Calculated properties

compound	space group	method	result
NaLi2YBi2	P-3m1	r2SCAN meta-GGA	shortest Li–Bi distance 2.82 Å; shortest Na–Li distance 3.00 Å; shortest Y–Bi distance 3.26 Å
Fe3Ni6Rh	P21/m	r2SCAN meta-GGA	shortest Fe–Ni distance 2.43 Å; minimum Ni–Ni interatomic distance 2.47 Å; shortest Ni–Rh distance 2.52 Å